First-principles data

- SnCdCu<sub>4</sub> [P-6m2]: DFT-r2SCAN √⟨v_F²⟩ 12.39 10⁵ m/s, intraband plasma frequency for a-axis polarisation 7.18 eV, plasma frequency along the b axis 7.18 eV, c-axis plasma frequency 5.26 eV
- AuCuTe [Pnma]: DFT-r2SCAN √⟨v_F²⟩ 5.05 10⁵ m/s, intraband plasma frequency for a-axis polarisation 1.62 eV, plasma frequency along the b axis 2.38 eV, c-axis plasma frequency 2.04 eV